DFT results

crystal; space group; system; method; remark; ω_max(Γ) [cm^-1]
orthorhombic Hf2TiZr6Ag3; No. 65; -1.5% (001) biaxial strain; r²SCAN; without LO-TO splitting; 213
rhombohedral Ir4As4Se3S; No. 146; -; PET-OMAD-S (machine-learned potential); without LO-TO splitting; 338
tetragonal Li2CdSnS4; No. 121; +1.5% (001) biaxial strain; r²SCAN; without LO-TO splitting; 372
NbW2MoC4; Cmm2; -; PET-OMat-S (machine-learned potential); without LO-TO splitting; 654
tetragonal TaTe4; No. 124; ε_[001] = +0.8%, uniaxial; optB88-vdW; without LO-TO splitting; 170
rhombohedral Sn5SSe3Te; No. 160; lattice parameters set to Ge5SSe3Te values; GGA-PBEsol; without LO-TO splitting; 249
rhombohedral Cd5S4Se; No. 160; at 4 gigapascals; r²SCAN; without LO-TO splitting; 318
orthorhombic SiH3I; No. 31; -; r2SCAN+D3(BJ); without LO-TO splitting; 2260
rhombohedral CsNa2RhCl6; No. 148; lattice parameters set to CsAg2RhCl6 values; r²SCAN; without LO-TO splitting; 311
trigonal Mg6Au2Pd; No. 164; -; MACE-MPA-0 (machine-learned potential); without LO-TO splitting; 273
orthorhombic ScTiIr2; No. 65; -; MACE-MPA-0 (machine-learned potential); "doubtful: it relaxed to a cell whose proportions differ from the given one's by over 8%; without LO-TO splitting"; 266
NbNi4; I4/m; -; GGA-PBEsol; without LO-TO splitting; 247
monoclinic GaSeCl; No. 11; -; rVV10; without LO-TO splitting; 391
orthorhombic Fr3CsPt2H4; No. 38; +3% (100) biaxial strain; GGA-PBEsol; without LO-TO splitting; 1948
Ni3In; I4/mmm; -; GGA-PBEsol; without LO-TO splitting; 261
cubic CaCu4Tl; No. 216; -; vdW-DF-C09; without LO-TO splitting; 259
trigonal Zr2S2SeTe; No. 156; +1% (0001) biaxial strain; rVV10; without LO-TO splitting; 296
monoclinic W2Ta2C3; No. 12; -; r²SCAN; without LO-TO splitting; 726
tetragonal In5Ga2N7; No. 119; -; PET-OMAD-S (machine-learned potential); without LO-TO splitting; 601
rhombohedral Sc2SiS; No. 166; -; GGA-PBEsol; without LO-TO splitting; 382
Mo8Al3B; P422; -; GGA-PBEsol; without LO-TO splitting; 554
tetragonal GaScIn2N4; No. 139; at 8 gigapascals; r²SCAN; without LO-TO splitting; 628
tetragonal Zr4PdAu; No. 123; -; r²SCAN; without LO-TO splitting; 226
trigonal In2Ga2S3Te; No. 156; -; MACE-MPA-0+D3(BJ) (machine-learned potential); without LO-TO splitting; 294